Calculations on an ultrathin sheet of ordered As₂Te₁.₅Se₁.₅ with PBE+D3(BJ) (remark: doubtful: it includes the strain energy of another functional's geometry) yield an enthalpy of mixing from the two-dimensional end members As₂Se₃ and As₂Te₃ of the same structure type of 5.341 meV/atom.
With PBEsol, we obtain for the (110) surface of LiRhAl2 in Fm-3m (12.7 Å film) a DOS within ~0.2 eV of EF of 0.389 states/eV per atom.
With PBEsol, we obtain for Cu₂Th in P6/mmm a compression modulus of 107 GPa.
With PBEsol, we obtain for a (112̄0)-oriented slab of CMo (slab thickness of about 7 Å) a DOS within ~0.2 eV of EF of 0.458 states/eV per atom.